Calculated properties

pristine ruthenium (0001) substrate, surface Ru atom (bonded to 9 Ru, and to Ru of the adsorbate; level with the adsorbate-free surface's top heavy atom) beside the adsorbed product of the step RuO4 → RuO3* + O*, coverage 0.99 per nm² by r2SCAN+rVV10 (remark: the product may have lower forms) => shortest bond length Ru-Ru 2.59 Å, longest bond length Ru-Ru 2.77 Å, bond length Ru-Ru (to the adsorbate) 2.64 Å